Simulation summary

Compound  Case  Method  Remark  Elastic stiffness C44 [GPa]  Elastic stiffness C55 [GPa]  Elastic stiffness C66 [GPa]
polar Pca2₁ phase of ZrO2 with 3.12 cat.% Zn and 3.12 cat.% W  stress-free, one quasi-random Zr30ZnWO64 cell, single domain, axis 1 the long one and 3 along the polarization as counted from fluorite  LDA  not checked against measurements  81  88  115
polar orthorhombic (Pca21) HfO2 with Y on 6.25% of the cation sites and Nb on 6.25% of the cation sites  (001) film at 0% biaxial strain, one quasi-random Hf28Y2Nb2O64 cell, single domain, axis 1 the long one and 3 along the polarization as counted from fluorite  PBEsol  not checked against measurements  87  88  127
vacancy-compensated Ga-doped Pca2₁ ZrO2, Ga on 6.25% of cation sites and vacancies on 1.56% of O sites  (111) film at -1% biaxial strain, one quasi-random Zr30Ga2O63 cell, single domain, axis 1 the long one and 3 along the polarization as counted from fluorite  LDA  not checked against measurements; the polar phase is strongly distorted  38  55  57
polar orthorhombic (Pca21) ZrO2 with Gd on 6.25% of the cation sites and compensating vacancies on 1.56% of the O sites  (001) film at -2% biaxial strain, one quasi-random Zr30Gd2O63 cell, single domain, axis 1 the long one and 3 along the polarization as counted from fluorite  r2SCAN  not checked against measurements  72  80  122